According to r²SCAN, Cu2Ni15Sr2 [#166] has a volumetric mass density of 8.01 g/cm3, a decomposition energy ΔE_d (compound minus competing phases) of 44 meV/atom, an energy of cohesion of 4.25 eV per atom and an electronic DOS g(E_F) of 0.97 per eV per atom. At the r²SCAN+U+rVV10 level, F6PtSTi [#2] shows a volumetric mass density of 5.01 g/cm3 and a decomposition energy ΔE_d (compound minus competing phases) of 49 meV/atom. According to r²SCAN+rVV10, C3Sb4 [#175] has a volumetric mass density of 5.61 g/cm3, a decomposition energy ΔE_d (compound minus competing phases) of 691 meV/atom, an energy of cohesion of 4.21 eV per atom and an electronic DOS g(E_F) of 0.37 per eV per atom. According to r²SCAN+rVV10, MoTe [#62] has a volumetric mass density of 9.43 g/cm3, a decomposition energy ΔE_d (compound minus competing phases) of 439 meV/atom, an energy of cohesion of 4.07 eV per atom and an electronic DOS g(E_F) of 0.77 per eV per atom. According to r²SCAN, CaSi2Sb [C2/m] has a volumetric mass density of 3.50 g/cm3, a decomposition energy ΔE_d (compound minus competing phases) of 227 meV/atom, an energy of cohesion of 3.81 eV per atom and an electronic DOS g(E_F) of 0.14 per eV per atom. At the r²SCAN+rVV10 level, Pd2Te [#40] shows a volumetric mass density of 9.63 g/cm3, an energy of cohesion of 4.10 eV per atom and an electronic DOS g(E_F) of 0.429 per eV per atom. According to r²SCAN+U, CaCu2F8Pb [#124] has a volumetric mass density of 5.37 g/cm3 and a decomposition energy ΔE_d (compound minus competing phases) of 9 meV/atom. At the r²SCAN level, Mn2Au [I4/mmm] shows a volumetric mass density of 10.88 g/cm3, a decomposition energy ΔE_d (compound minus competing phases) of -74 meV/atom, an energy of cohesion of 3.64 eV per atom and an electronic DOS g(E_F) of 0.24 per eV per atom. At the r²SCAN level, Cu2RhSc [#143] shows a volumetric mass density of 8.10 g/cm3, a decomposition energy ΔE_d (compound minus competing phases) of 34 meV/atom, an energy of cohesion of 4.82 eV per atom and an electronic DOS g(E_F) of 0.30 per eV per atom. According to r²SCAN, K9NO15Si3Sr2 [#146] has a volumetric mass density of 2.77 g/cm3, a decomposition energy ΔE_d (compound minus competing phases) of 44 meV/atom and an energy of cohesion of 4.64 eV per atom. At the r²SCAN level, LiAlB4C4 [C2/m] shows a volumetric mass density of 2.34 g/cm3, a decomposition energy ΔE_d (compound minus competing phases) of 56 meV/atom and an energy of cohesion of 6.21 eV per atom. At the r²SCAN level, Zn3In2O4 [R-3m] shows a volumetric mass density of 6.32 g/cm3, a decomposition energy ΔE_d (compound minus competing phases) of 20 meV/atom, an energy of cohesion of 3.70 eV per atom and an electronic DOS g(E_F) of 0.07 per eV per atom. According to r²SCAN, BaCsF22H6NSi2 [#1] has a volumetric mass density of 2.72 g/cm3, a decomposition energy ΔE_d (compound minus competing phases) of 18 meV/atom and an energy of cohesion of 3.85 eV per atom. At the r²SCAN+rVV10 level, CrIPo [#164] shows a volumetric mass density of 7.04 g/cm3, a decomposition energy ΔE_d (compound minus competing phases) of -34 meV/atom and an energy of cohesion of 2.97 eV per atom. According to r²SCAN, Ba2O5Ta [#71] has a volumetric mass density of 5.50 g/cm3, a decomposition energy ΔE_d (compound minus competing phases) of 248 meV/atom, an energy of cohesion of 6.09 eV per atom and an electronic DOS g(E_F) of 0.32 per eV per atom. According to r²SCAN+U, Cu3O3V [#162] has a volumetric mass density of 6.11 g/cm3, a decomposition energy ΔE_d (compound minus competing phases) of 102 meV/atom and an electronic DOS g(E_F) of 0.09 per eV per atom. According to r²SCAN, AuO2PSr3 [#143] has a volumetric mass density of 6.02 g/cm3, a decomposition energy ΔE_d (compound minus competing phases) of 109 meV/atom, an energy of cohesion of 4.60 eV per atom and an electronic DOS g(E_F) of 0.04 per eV per atom. According to r²SCAN, Ga2Mo4Ti [#166] has a volumetric mass density of 8.88 g/cm3, a decomposition energy ΔE_d (compound minus competing phases) of 300 meV/atom, an energy of cohesion of 4.68 eV per atom and an electronic DOS g(E_F) of 0.87 per eV per atom. At the r²SCAN level, Al6CrFeHf3Zr [#6] shows a volumetric mass density of 7.31 g/cm3, a decomposition energy ΔE_d (compound minus competing phases) of 11 meV/atom, an energy of cohesion of 4.99 eV per atom and an electronic DOS g(E_F) of 0.52 per eV per atom. At the r²SCAN level, Hf2Sn4Ta2O13 [P1] shows a volumetric mass density of 7.52 g/cm3. According to r²SCAN, Ba2Bi2OSe4 [#11] has a volumetric mass density of 6.40 g/cm3, a decomposition energy ΔE_d (compound minus competing phases) of 33 meV/atom and an energy of cohesion of 3.88 eV per atom. According to r²SCAN, aluminium niobate [#109] has a volumetric mass density of 4.93 g/cm3 and an energy of cohesion of 6.60 eV per atom. According to r²SCAN, AlB12Co2V4 [#71] has a volumetric mass density of 5.37 g/cm3, a decomposition energy ΔE_d (compound minus competing phases) of 25 meV/atom, an energy of cohesion of 6.14 eV per atom and an electronic DOS g(E_F) of 0.27 per eV per atom. At the r²SCAN level, Co2LiRh [#123] shows a volumetric mass density of 7.91 g/cm3, a decomposition energy ΔE_d (compound minus competing phases) of 168 meV/atom, an energy of cohesion of 4.04 eV per atom and an electronic DOS g(E_F) of 0.74 per eV per atom.